First-principles data

When the (110) surface of InP (F-43m) is measured, the ionisation energy is 5.68 eV (single crystal, (110) face, photoelectric threshold). The (110) surface of cubic indium(III) phosphide (No. 216) (12.5 Å film) was studied in DFT (PBEsol), where its IP equals 5.19 eV. Within DFT (PBE), the (110) surface of SSeSn (No. 74) (10.6 Å film) is found to have an IP of 5.78 eV. The (100) surface of Cd2O8Sn3 (No. 12) (10.6 Å film) was studied in r2SCAN meta-GGA, where its IP equals 6.55 eV. Within DFT (PBE), P replacing Te in a sheet of ordered InTe0.5Se0.5 (11.1% P) (remark: doubtful) is found to have an IP of 5.30 eV.